Simulation summary

HfTiTaPd (P4mm)
functional: r2SCAN meta-GGA
calculated bandgap: 0.0 eV